C16H14 in P21, #4
functional: r²SCAN+rVV10
electron mass parallel to the b-axis: 1.4 m_0
electron effective mass along a: 2.8 m_0

KTP-type RbSnO(AsO4)
functional: r²SCAN
electron effective mass along the c axis: 0.37 m_0
electron mass parallel to the b-axis: 0.40 m_0
electron effective mass along a: 0.42 m_0

B4 Dy1 W1 in Pbam, #55
functional: r²SCAN
electron effective mass along the c axis: 0.38 m_0
electron effective mass along a: 0.49 m_0
electron mass parallel to the b-axis: 0.77 m_0

O4 Po1 Rb4 in P-1, #2
functional: r²SCAN
electron mass 15° off the a-axis: 3.4 m_0
electron effective mass along a direction 16° from [01−1]: 7.1 m_0
electron effective mass along a direction 27° from [1−1−1]: 14 m_0

Mg1 Na2 Si1 in P63/mmc, #194
functional: r²SCAN
in-plane (ab) electron effective mass: 0.25 m_0
electron effective mass along the c axis: 0.35 m_0

KCeO2 in R-3m
functional: r²SCAN+U
in-plane (ab) electron effective mass: 0.98 m_0
electron effective mass along the c axis: 0.71 m_0

AgPtGaO4 in Imma
functional: r²SCAN
electron effective mass along the c axis: 0.47 m_0
electron effective mass along a: 0.50 m_0
electron mass parallel to the b-axis: 0.80 m_0

Bi1 Nb1 O8 Sc2 in Cmmm, #65
functional: r²SCAN
electron effective mass along the c axis: 0.38 m_0
electron effective mass along a: 0.39 m_0
electron mass parallel to the b-axis: 2.5 m_0